{"compound": "organosilicate glass (SiCOH) with one methyl group to three Si (modelled as Si30C10O55H30)", "system": "one NH3 molecule", "method": "PBE0-D3(BJ) on r2SCAN+rVV10 geometries", "remark": "not checked against measurements; the glass is a bond-switching model", "solution energy at the lowest site (from the free gas, negative if bound, median over 5 cells) [eV]": -0.42}
{"compound": "gas-phase ion-pair formation e⁻ + NbO(OMe) → NbO⁺ + OCH3⁻ + e⁻", "method": "CCSD(T)//ωB97X-D3(BJ)", "remark": "not checked against measurements; some of this molecule's thresholds have a large triples correction", "thermochemical threshold energy at 0 K [eV]": 9.88}
{"compound": "Au", "space_group": "Fm-3m", "system": "Sn on Au's site", "method": "PBEsol", "remark": "this method missed its lab check", "change in formation energy at a hydrostatic volume change of -1.5% [meV]": 87, "change in formation energy at a hydrostatic volume change of +1.5% [meV]": -85, "change in formation energy at -2% biaxial strain in the (111) plane [meV]": 22, "change in formation energy at +2% biaxial strain in the (111) plane [meV]": -112, "change in formation energy at -1% strain under uniaxial stress along [100] [meV]": -1, "change in formation energy at +1% strain under uniaxial stress along [100] [meV]": -9}
{"compound": "an isolated pair of neutral Se and Au atoms", "system": "lowest electronic state found, classical scattering by the repulsive part of the potential, by centre-of-mass energy", "method": "scalar-relativistic CCSD(T)", "remark": "not checked against measurements", "momentum-transfer cross section (at 100 eV) [Å²]": 4.86, "momentum-transfer cross section (at 300 eV) [Å²]": 3.21, "momentum-transfer cross section (at 1000 eV) [Å²]": 1.84, "momentum-transfer cross section (at 3000 eV) [Å²]": 1.01}
{"compound": "e + YCl3(CO) → Cl + YCl2(CO)+ + 2e (dissociative ionization, gas phase)", "method": "ωB97M-V//ωB97X-D3(BJ)", "remark": "not checked against measurements", "thermochemical threshold energy at 0 K [eV]": 11.62}
{"compound": "monoclinic (P21/c) ZrO2 with Y on 12.5% of the cation sites and Ta on 12.5% of the cation sites", "system": "stress-free, one quasi-random Zr24Y4Ta4O64 cell", "method": "HSE06", "remark": "not checked against measurements", "mean optical permittivity": 4.49}
{"compound": "tungsten silicide (WSi2)", "space_group": "#139", "system": "C11b structure, uniaxial compression along [100], all other stress components relaxed", "method": "r2SCAN", "remark": "not checked against measurements; approximate; only a few wavevectors were tested", "true stress at the first instability (by a soft phonon) [GPa]": 45.3, "engineering compressive strain at the first instability [%]": 10.1}
{"compound": "amorphous SiO2 with 4.1 OH/nm²", "system": "reaction O-H* + Ru(chd)(CO)3 → O-Ru(CO)3(chd·H)* (Ru(chd)(CO)3 = tricarbonyl(1,3-cyclohexadiene)ruthenium) at a full inhibitor layer of butylphosphonic acid (bound by BuPO3H2 + OH* → PC4H10O3* + H2O; 3.4 per nm²), in-plane cell area 1.45 nm²", "method": "rev-vdW-DF2//r2SCAN+rVV10", "remark": "not checked against measurements; from a constrained structure, not a true saddle; one patch of a glass that a learned potential made; the slab has a lower form", "transition-state energy (relative to the separated reactants) [eV]": 4.75, "activation barrier (from the adsorbed state) [eV]": 5.43, "shift of the transition-state energy by the inhibitor (inhibited less uninhibited surface, each at its best site) [eV]": 4.80}